Computed values

rhombohedral TlInB2O6 (space group R-3, no. 148), -3% biaxial strain parallel to (11-20), zero out-of-plane strain
functional: HSE06@PBE
calculated band gap: 3.65 eV

orthorhombic Zr3CP (space group Cmcm, no. 63)
functional: DFT-r2SCAN
elastic Debye temperature: 526.6 K

tetragonal Zr-Fe-Ir compound Zr2FeIr (space group P4/mmm, no. 123)
functional: DFT (LDA)
net moment: 0.19 μB per atom

orthorhombic lanthanum platinum aluminum germanide (LaPtAlGe) (space group Cmcm, no. 63), -1% axial strain in the [010] direction
functional: DFT-r2SCAN
longest distance from Ge to its first shell of neighbours: 2.569 Å
mean transverse strain: 0.403 %